Simulation summary

When MgCoSi2O6 (C2/c) is calculated with r²SCAN+U, the net spin moment is 0.00 Bohr magnetons per atom.
We ran r²SCAN+rVV10 on RbTl2SnBr5 (Cmcm) and found that its EFG tensor eigenvalue Vzz for Rb is -1.59 ×10²¹ V/m², its electric field gradient asymmetry η at the rubidium nucleus is 0.33, its magnitude of the Rb quadrupole coupling constant is 5.12 MHz, its max. NQR freq. (Rb) is 2.61 MHz, its EFG tensor eigenvalue Vzz for Tl is -10.9 ×10²¹ V/m² and its electric field gradient asymmetry η at the thallium nucleus is 0.90.
When Na4Zr3S8 (R-3m) is calculated with DFT-r2SCAN, the average volume per atom is 23.6 Å³ per atom.
We ran r²SCAN+rVV10 shifted to the HSE06 gap on K2NdPmTe4 (P2/m) and found that its refractive index n for 589 nm light polarised normal to (001) is 2.63, its refractive index for 589 nm light polarised parallel to the b-axis is 2.99 and its refractive index for 589 nm light polarised parallel to the a-axis is 2.99.